When a single Ga atom on free-standing graphene with a V4 pore formed by removing a C atom together with its three nearest neighbours, 6 rim atoms each capped by one H is calculated with HSE06+rVV10 on r²SCAN+rVV10 geometries (remark: not checked against measurements), the penetration barrier through the sheet from the landing site is 1.65 eV.